Computed values

## the reaction MoF5* → MoF4* + F* on Si-terminated Mo3Si(110) precovered with 8.9 Si per nm², 1.35 nm² cell
rev-vdW-DF2 results
remark: this method missed its lab check on clean surfaces' barriers
activation barrier relative to the adsorbed reactant: 0.22 eV
TS energy vs. gas-phase reactant: -1.66 eV
ΔΔE_TS (covered − clean, each vs. gas phase): 1.03 eV

## H2_ads → 2 H_ads on Ru(0001) (NH precoverage = 9.8 nm⁻²), 1.02 nm² cell
optB88-vdW//rev-vdW-DF2 results
remark: the same calculation in rev-vdW-DF2 missed its lab check on clean surfaces' barriers; the layer rearranges into a higher form than its reference, and a lower one may exist; getting through the layer probably has a higher barrier
activation barrier relative to the adsorbed reactant: 0.26 eV
reverse barrier height, Eb,rev, from products at infinite separation on the surface: 0.36 eV
TS energy vs. gas-phase reactant: 0.14 eV

## reaction SiH4* → SiH3* + H* on Si-terminated IrSi(011) (axes b < a < c) precovered with 4.4 PF3 per nm², 1.57 nm² cell
optB88-vdW//rev-vdW-DF2 results
remark: the same calculation in rev-vdW-DF2 missed its lab check on clean surfaces' barriers; the saddle is mainly another motion than the bond's breaking
activation barrier relative to the adsorbed reactant: 0.21 eV
TS energy vs. gas-phase reactant: -0.14 eV

## the reaction HN(CH3)2* → N(CH3)2* + H* on Co/Si-terminated CoSi2(110)
RPBE//rev-vdW-DF2 results
activation barrier relative to the adsorbed reactant: 1.25 eV
TS energy vs. gas-phase reactant: 0.74 eV

## the reaction Al(CH3)2I* → Al(CH3)2* + I* on Al/Cu-terminated η2-CuAl(001) (axes b < c < a)
RPBE//rev-vdW-DF2 results
activation barrier relative to the adsorbed reactant: 0.39 eV
TS energy vs. gas-phase reactant: -0.38 eV

## reaction Ni(dmap)2* → Ni(CH3N(CH3)CHCH(CH3)O)(dmap)* + H* on Ni/Si-terminated NiSi(111) precovered with 1.3 dmap per nm², 1.54 nm² cell, dmap: 1-dimethylamino-2-propoxide
RPBE//rev-vdW-DF2 results
remark: further bonds break past the saddle
activation barrier relative to the adsorbed reactant: 1.88 eV
TS energy vs. gas-phase reactant: -0.29 eV

## reaction RuCp2* → Ru(Cp)* + (Cp)* on Al-terminated RuAl(100) precovered with 14.9 Al per nm², 1.61 nm² cell
r2SCAN+rVV10//rev-vdW-DF2 results
remark: the same calculation in rev-vdW-DF2 missed its lab check on clean surfaces' barriers; the layer is metastable; DFT didn't follow the whole path
activation barrier relative to the adsorbed reactant: 0.10 eV
TS energy vs. gas-phase reactant: -0.66 eV

## reaction TiCpCl3* → TiCpCl2* + Cl* on Si/Ti-terminated C54-TiSi2(131) (axes a < b < c)
optB88-vdW//rev-vdW-DF2 results
remark: the same calculation in rev-vdW-DF2 missed its lab check; the barrier may be too low, as DFT didn't follow the whole path; it probably has a faster way to split
activation barrier relative to the adsorbed reactant: 0.03 eV
TS energy vs. gas-phase reactant: -2.83 eV